1. initially bare Cu(100), after adsorbing 11.8 F per nm², reaction 1/2 F2(g) → F(surface), 1.01 nm² cell: r2SCAN+rVV10 (remark: this method missed its lab check; a rebuilt layer, which a real surface needn't reach) coverage-averaged reaction energy, 0 → this coverage -3.12 eV, mean reaction energy between 7.9 nm⁻² and this coverage -2.86 eV
2. Ge dangling bond with mixed back-bonding (two Si, one Ge) near SiO2-covered relaxed Si0.75Ge0.25(001), 0.9 Å into the Si0.75Ge0.25 from interface 1, total charge 0, reaction: Ge• + HCl → Ge-Cl + H: r2SCAN+rVV10 (remark: one path at one site in one model; the released atom ends up bonded, not free; an end point may not be fully relaxed; the path dips below its start; not checked against measurements) energy change from the isolated neutral dangling bond and gaseous HCl to the initial state 0.53 eV
3. amorphous SrTiO3, reaction Sr-O + HF → Sr-F + H-O of one molecule with one Sr-O bond, at one 2.66 Å bond picked for a low transition state, with the attacked Sr bonded to 7 O, and the leaving O to 1 Ti and 3 Sr at angles of 81°, 107° and 136° to the bond: PBE0-D3(BJ) on r2SCAN+rVV10 geometries (remark: the same calculation in r2SCAN+rVV10 missed its lab check on reaction energies; a learned potential made the glass; other bonds change too; the search is unsure in glasses with a metal; the molecule falls apart with no barrier; the attacked bond doesn't fully break) product-state energy with the free molecule plus empty glass as the zero of energy (negative = more stable) -1.40 eV
4. Na-Ga co-doped wurtzite ZnO with 8.33% Na and 8.33% Ga on the cation sites, no applied stress, one quasirandom Zn40Na4Ga4O48 supercell, single-domain homogeneous reversal by way of the h-BN-type structure: DFT-r2SCAN (remark: the same calculation in r2SCAN+rVV10 missed its lab check; real films switch at far lower fields) forward intrinsic coercive field (maximum-slope estimate from the switching path) 16.1 MV/cm, backward intrinsic coercive field (maximum-slope estimate from the switching path) 15.5 MV/cm
5. hexagonal niobium(III) nitride (P-6m2, no. 187), Cl interstitial defect, Cl kicks out one N and occupies its site, HCl and H2 partial pressures of 1 bar each, neglecting compound formation: DFT-r2SCAN (remark: not checked against measurements; the small cell strains the interstitial, raising its energy) log₁₀ solubility of Cl (Cl/host atomic ratio) at 100 °C -127.3, log₁₀ solubility of Cl (Cl/host atomic ratio) at 400 °C -72.8, log₁₀ solubility of Cl (Cl/host atomic ratio) at 800 °C -47.5
6. interstitial H close to the interface of a nitrided SiO2 layer on 4H-SiC(11-20), 2.1 Å into the amorphous SiO2 from interface 1, bonded to 1 N at charge +1, bonded to 1 Si at charge -1, Fermi level at the VBM of 4H-SiC, against H2 molecules: DFT-HSE06 (remark: one site in one model; not checked against measurements) E_form(q = -1) 3.86 eV
7. OH-terminated amorphous InGaZnO4 (restructured, HCl uptake of 6.9 molecules nm⁻²), removal of one surface atom as H2O(g), 1.16 nm² slab cell: r2SCAN+rVV10 (remark: not checked against measurements; a rebuilt layer, which a real surface needn't reach; an upper bound; one patch of a glass that a learned potential made) ΔE_rem (minimum over sites found, any ligands supplied by the surface) 0.84 eV
8. a-GaZnO (Ga:Zn = 1:2), 10 non-hydroxyl O atoms (those within 4 Å of the defect) at interstitial H (charge +1; as a hydroxyl; nearest metals Zn at 2.4 Å, Zn at 2.5 Å, Ga at 2.6 Å, Zn at 2.7 Å and Ga at 3.4 Å): DFT-r2SCAN (remark: not checked against measurements; a learned potential made the glass; includes a lasting rearrangement of the glass; without the cell's charged background, about 0.2 eV higher per unit of positive charge) initial-state ⟨EB(defect) − EB(no defect)⟩ for the O 1s level of the same atoms -0.03 eV
9. sapphire (aluminum(III) oxide), pair made of Hf replacing Al and Hf replacing Al, ground-state configuration in each charge state: DFT-HSE06 (remark: the spin is unsure; the supercell may bias an open shell's anisotropy; its two charges lie on unlike sites or axes; not checked against measurements) ε(+1/0) − E_VBM at ΔV/V = -1.5% (hydrostatic) 6.154 eV, ε(+1/0) − E_VBM at ΔV/V = +1.5% (hydrostatic) 6.052 eV, (+1/0) charge transition level above the VBM at -2% biaxial strain in the (001) plane 5.821 eV, (+1/0) charge transition level above the VBM at +2% biaxial strain in the (001) plane 6.134 eV, defect level E(+1/0) − Ev in the most stable orientation, uniaxially stressed along [100] to -1% strain 6.033 eV, defect level E(+1/0) − Ev in the most stable orientation, uniaxially stressed along [100] to +1% strain 6.065 eV
10. clean Si0.5Ge0.5(001) with the 2×1 reconstruction, band of the Si-Si stretch of SiH2 bonded to C and Si (mixed with the motion of the slab's own bonds; one mode per cell) at the reacting site after the step SiH3CH3(g) → SiH2CH3* + H* (at the two atoms of one dimer (bare Si and bare Si)), 2.5 nm² per periodic cell: r2SCAN+rVV10 (remark: the product may have lower forms) harmonic normal-mode frequency 465 1/cm
11. trigonal yttrium oxide fluoride, Er replacing Y: DFT-HSE06 (remark: a charge may not be stable; the carriers may be the host's own; a further charge may be stable) lower limit of the stable charge states -2 e
12. tin substituted for nickel at the (011) twin boundary in MnP-structured NiSi, Γ = 1/0.66 atoms/nm²: DFT-PBEsol (remark: not checked against measurements) Rice-Wang change in work of separation per solute atom, solute left in its as-cleaved position (negative if embrittling) -2.85 eV
13. gaseous RhMeF2, name: difluoro(methyl)rhodium: G0W0@ωB97X-D3(BJ)//ωB97X-D3(BJ) (remark: not checked against measurements) binding energy of occupied level 13, counted from the highest, with levels of like energy grouped 15.6 eV, binding energy of occupied level 14, counted from the highest, with levels of like energy grouped 15.7 eV, binding energy of occupied level 15, counted from the highest, with levels of like energy grouped 15.8 eV, binding energy of occupied level 16, counted from the highest, with levels of like energy grouped 16.3 eV, binding energy of occupied level 17, counted from the highest, with levels of like energy grouped 16.4 eV, binding energy of occupied level 18, counted from the highest, with levels of like energy grouped 16.8 eV
14. cubic yttrium sesquioxide (Ia-3, no. 206), pair made of N replacing O and Si replacing Y, charge +1, C1 symmetry, local vibrational mode: the highest of 5, shared by the defect's Si and N: DFT-r2SCAN (remark: its lab check passed, but had no case like this) ²⁸Si→³⁰Si isotope shift of the harmonic frequency for the defect's Si atom -10.7 1/cm, ν_harm(¹⁵N) − ν_harm(¹⁴N) for isotopic substitution of the defect N -1.8 1/cm
15. Mg_6 on clean rutile TiO2(110), non-reacted adsorption configuration: DFT-PBEsol (remark: the same calculation in r2SCAN+rVV10 missed its lab check; a larger cell may hold a lower, longer shape; rests on an intact structure that is metastable against reacting with the surface; depends on the slab's thickness) energy difference between heaped or upright and flat-lying structures (former minus latter) 0.06 eV
16. CH3CH* + O* -> CH2CH* + OH* on Ir (100): harmonic transition-state theory on RPBE//rev-vdW-DF2 log10 of the forward rate coefficient in s⁻¹ per surface site at 200 °C, for unit coverages of the reactants 3.7, log10 of the forward rate coefficient in s⁻¹ per surface site at 300 °C, for unit coverages of the reactants 5.3, log10 of the forward rate coefficient in s⁻¹ per surface site at 400 °C, for unit coverages of the reactants 6.4, log10 kb (s⁻¹ per site, unit coverages) at 300 °C 2.5
17. cubic ruthenium monoaluminide (Pm-3m, no. 221), freestanding 4.01-nm-thick (110)-oriented thin film, conduction along [001] at 300 K, 19 atomic planes thick: RPBE on rescaled r2SCAN geometries (remark: not checked against measurements; a slightly lower magnetic state may exist) conductance per unit width in the ballistic limit (Fermi energy shifted by -0.2 eV) 66.0 G₀/nm, conductance per unit width in the ballistic limit (Fermi energy shifted by -0.1 eV) 65.4 G₀/nm, conductance per unit width in the ballistic limit (Fermi energy shifted by +0.1 eV) 56.5 G₀/nm, conductance per unit width in the ballistic limit (Fermi energy shifted by +0.2 eV) 49.3 G₀/nm
18. clean Si(111) (2×2) surface with adatoms and rest atoms, etch step SF4(g) → F (on 1 Si) + SF3 (on 1 Si) (SF4 breaking its S-F bond), 1.54 nm² slab cell: HSE06-D3(BJ)//r2SCAN+rVV10 (remark: not checked against measurements) intrinsic activation energy (relative to the adsorbed reactant) 0.21 eV, ETS relative to the separated reactants -0.25 eV, barrier height for the reverse reaction 3.67 eV
19. Mo(110) with one threefold-site O atom per two top-layer Mo atoms (2×1 periodicity), surface O atom (bonded to 3 Mo, and to Si of the adsorbate; 0.2 Å above the adsorbate-free surface's top heavy atom) beside reacted SiH2(NHtBu)2 (split into C8H21N2Si (on O) and H (on Mo)), adsorption density 0.55 nm⁻²: r2SCAN ΔSCF on r2SCAN+rVV10 geometries (remark: its lab check passed, but had no case like this; other products may be lower) O 1s BE (vs. EF, one-point calibration to experiment) 531.71 eV
20. ZB gallium monoarsenide, Ag replacing Ga, net magnetization 1 μB (q = -1), 0 μB (q = -2): DFT-HSE06 (remark: such values missed their lab check) structural relaxation energy of the q = -1 state from the atomic positions of the q = -2 state 0.10 eV, Huang–Rhys factor on the q = -1 potential energy surface, starting from the q = -2 structure 7.1, effective vibrational quantum ħΩ at charge -1 along the generalized coordinate Q between charge states -1 and -2 13 meV, structural relaxation energy of the q = -2 state from the atomic positions of the q = -1 state 0.11 eV, Huang–Rhys factor on the q = -2 potential energy surface, starting from the q = -1 structure 7.7, effective vibrational quantum ħΩ at charge -2 along the generalized coordinate Q between charge states -1 and -2 14 meV
21. Ga dangling bond back-bonded to three N atoms near the Si3N4/GaN(1-100) interface, at a depth of 0.6 Å in the GaN from interface 1: DFT-HSE06 (remark: one site in one model; this method failed its lab check on Si and SiC) U_eff = E(q+1) + E(q−1) − 2E(q) at q = 0 0.53 eV
22. WC (P-6m2), Rh migration by the vacancy mechanism, on W's site, paired with a vacancy of W: PBEsol on r2SCAN geometries (remark: the same calculation in r2SCAN missed its lab check) activation energy of diffusion at a fixed vacancy concentration 3.44 eV
23. amorphous phase of In-Ga-Zn-O with 2:1:2 cation stoichiometry, Ga atom (bonded to 5 O at 1.85 to 2.17 Å), quenched, defect-free, sample ID 5: r2SCAN with semicore states (remark: such values missed their lab check; a learned potential made the glass) gallium-71 quadrupolar coupling C_Q -19.0 MHz
24. HfO2 (Pca21), Sr on Hf's site, charge -1, spin 1/2, about C1 symmetry, nucleus: Hf with 7 O at 2.04 to 2.25 Å, 3.11 Å from the atom with the most spin: DFT-HSE06 (remark: this charge is never the stable one; the electron may be partly the host's own; the isotropic part lacks core polarization) principal component of A(¹⁷⁷Hf) with the smallest absolute value -5.75 MHz, ¹⁷⁷Hf HFC principal value Aii (second largest in magnitude) -5.84 MHz, ¹⁷⁷Hf HFC principal value Aii (greatest in magnitude) -6.58 MHz